| compound | symmetry | system | method | result | measured |
|---|---|---|---|---|---|
| ordered PbS$_{0.25}$Se$_{0.5}$Te$_{0.25}$ | Cccm | - | r²SCAN | density 7.884 g/cm³; mean distance to the nearest neighbour 3.061 Å; lattice constant a 8.804 Å; lattice constant b 12.45 Å; lattice constant c 8.810 Å | - |
| Pb3Ge12Si | R3m | - | r²SCAN | density 6.095 g/cm³; mean distance to the nearest neighbour 2.509 Å; lattice constant a 4.171 Å; lattice constant c 82.52 Å; mean distance from the Pb site to its 4 nearest neighbours 2.662 Å | - |
| KLi2Pb2Cl8 | P-1 | - | r²SCAN | density 3.270 g/cm³; mean distance to the nearest neighbour 2.553 Å; lattice constant a 7.474 Å; lattice constant b 7.527 Å; lattice constant c 7.921 Å; mean distance from the Li site to its 6 nearest neighbours 2.943 Å | - |
| SnB2VO6 | R-3 | - | r²SCAN | density 4.397 g/cm³; mean distance to the nearest neighbour 1.545 Å; lattice constant a 4.878 Å; lattice constant c 15.79 Å; mean distance from the V site to its 6 nearest neighbours 1.934 Å | - |
| RhAs | P63/mmc | - | GGA-PBEsol | density 9.297 g/cm³; mean distance to the nearest neighbour 2.519 Å; lattice constant a 3.675 Å; lattice constant c 5.430 Å; mean distance from the Rh site to its 8 nearest neighbours 2.568 Å | RhAs (cherepanovite, Pnma): density = 9.72 g/cm³ |
| chromium manganese fluoride CrMnF$_{6}$ | R$\bar{3}$ | - | r²SCAN | density 3.849 g/cm³; mean distance to the nearest neighbour 1.909 Å; lattice constant a 4.979 Å; lattice constant c 13.32 Å; mean distance from the Mn site to its 6 nearest neighbours 1.922 Å | - |
| intermetallic PtRu$_{5}$Al$_{6}$ | Cmmm | - | r²SCAN | density 8.942 g/cm³; mean distance to the nearest neighbour 2.564 Å; lattice constant a 4.222 Å; lattice constant b 12.66 Å; lattice constant c 5.990 Å; mean distance from the Ru site to its 8 nearest neighbours 2.582 Å | - |
| Li$_{2}$CaAsP | Fmm2 | Fmm2 ordering | r²SCAN | density 2.943 g/cm³; mean distance to the nearest neighbour 2.573 Å; lattice constant a 5.828 Å; lattice constant b 17.50 Å; lattice constant c 10.62 Å | - |
| intermetallic YbAu$_{2}$ | P6/mmm | - | r²SCAN | density 14.75 g/cm³; mean distance to the nearest neighbour 2.856 Å; lattice constant a 4.665 Å; lattice constant c 3.385 Å; mean distance from the Yb site to its 12 nearest neighbours 3.181 Å | - |
| GdVO4 | P4/nbm | - | GGA-PBEsol | density 6.357 g/cm³; mean distance to the nearest neighbour 1.839 Å; lattice constant a 5.479 Å; lattice constant c 4.736 Å; mean distance from the V site to its 6 nearest neighbours 2.084 Å | GdVO4 (I41/amd): density = 5.47 g/cm³ (single crystal) |
| intermetallic Li$_{4}$Zn$_{5}$ | I4/mmm | - | r²SCAN | density 4.609 g/cm³; mean distance to the nearest neighbour 2.586 Å; lattice constant a 7.888 Å; lattice constant c 4.108 Å; mean distance from the Li site to its 12 nearest neighbours 2.729 Å | - |
| MgHg2Zn3Se6 | Cm | - | GGA-PBEsol | density 6.066 g/cm³; mean distance to the nearest neighbour 2.495 Å; lattice constant a 21.61 Å; lattice constant b 4.116 Å; lattice constant c 6.743 Å; β of the conventional cell 90.22 ° | - |